Computed values

r2SCAN run on K2LiGaF6 (Fm-3m) finished: volume = 12 Å^3/atom